First-principles data

RPBE//r2SCAN+rVV10 run on bromine-modified α-Al2O3(1-102) (6.6 O/nm² of the bare surface replaced, each by 2 Br), reaction O(surface) + 2 HBr(g) → 2 Br(surface) + H2O(g), in-plane supercell area: 1.22 nm2 (remark: not checked against measurements; a rebuilt layer, which a real surface needn't reach) finished: mean ΔE_rxn from zero up to this coverage = -0.31 eV, mean reaction energy between 4.1 nm⁻² and this coverage = 0.05 eV
r2SCAN run on a-In–Ga–Zn–O with cation ratio In:Ga:Zn = 5:1:3, Ga atom (bonded to 4 O; 3.26 Å from the defect) at an O vacancy (charge 0; the missing O was bonded to 2 In, 1 Ga and 1 Zn; nearest metals In at 1.7 Å, In at 1.9 Å, Zn at 2.6 Å, Ga at 3.2 Å and Ga at 3.3 Å) (remark: not checked against measurements; a learned potential made the glass; with the core hole its sign may differ) finished: ΔEB(Ga 1s, initial state) with respect to the pristine-film Ga average = 0.38 eV, initial-state Ga 1s core-level binding energy shift relative to the same atom in the defect-free structure = -0.10 eV